{"compound": "trigonal NaInUCl6 (sodium indium uranium chloride)", "space_group": "P-31c", "method": "r2SCAN+U", "n-type DOS effective mass [m0]": 17, "effective conduction band density of states (300 K) [per cm³]": 1.7e+21, "ΔE to next CB (same spin) [eV]": 0.00, "E_CBM(opposite spin) − E_CBM [eV]": 0.93, "hole mass [m0]": 1.5, "valence-band density-of-states effective mass [m0]": 0.90}
{"compound": "monoclinic Ba2RhIr3O12 (barium rhodium iridium oxide)", "space_group": "C2", "method": "r²SCAN", "closest Ir–O contact distance [Å]": 1.88, "closest Rh–O contact distance [Å]": 1.94, "closest Ba–O contact distance [Å]": 2.70}